DFT results

[HSE06] K2NaCdF6 in No. 14: maximum magnitude of the atomic-sphere moment μ(Cd) = 0.23 μ_B, maximum magnitude of the atomic-sphere moment μ(F) = 0.22 μ_B